{"formula": "As1 Nb3 P2", "sg": "#8", "case": "Cm ordering, 42% unlike pairs", "xc": "DFT (LDA)", "remark": "doubtful: it includes the strain energy of another functional's geometry", "relative energy vs. the Cm ordering with 25% heteroatomic pairs [meV per atom]": 3.669}
{"formula": "Nb2 P3 Ta1", "sg": "#8", "case": "Cm ordering, 50% unlike pairs", "xc": "PET-OMat-S (machine-learned potential)", "relative energy vs. the Cm ordering with 25% heteroatomic pairs [meV per atom]": 0.675}